First-principles data

DD-PBE0 on HSE06 geometries predicts that a pair made of a zinc dopant on an aluminum site and a sulfur dopant on a nitrogen site (Zn_{Al}–S_{N}) in AlN (aluminum nitride) (charge +1, spin 1/2, about Cs symmetry, nucleus: Al with 4 N at 1.87 to 1.91 Å, 1.91 Å from the atom with the most spin, mean of 2 alike) has a ²⁷Al quadrupolar coupling constant of 5.49 MHz and a local spin population from Voronoi analysis of -0.003 electrons.
PBEsol on HSE06 geometries predicts that interstitial Rh in α-Al2O3 (R-3c) (charge +2, spin 1/2, about Ci symmetry, nucleus: Al with 6 O at 1.80 to 2.10 Å, 2.86 Å from the atom with the most spin, mean of 2 alike) has a ²⁷Al quadrupolar coupling constant of 2.63 MHz and a local spin population from Voronoi analysis of -0.001 electrons.